* gaseous AsH3, name: arsine: binary-encounter-Bethe (BEB) theory on G0W0 levels//ωB97X-D3(BJ) (remark: this method missed its lab check) peak electron-impact total ionization cross section (TICS) 5.48 Å²
* gaseous Te2, name: ditellurium: binary-encounter-Bethe (BEB) theory on Hartree-Fock orbitals with an ωB97M-V threshold (remark: this method missed its lab check; its ionization threshold is unsure) peak electron-impact total ionization cross section (TICS) 11.4 Å²